First-principles data

## PtRh3Al4 [Im-3m]
HSE06 hybrid DFT results
remark: doubtful: it includes the strain energy of another functional's geometry
energy of mixing ΔE_mix (reference states: RhAl and PtAl, both in space group Pm-3m): 28.29 meV atom⁻¹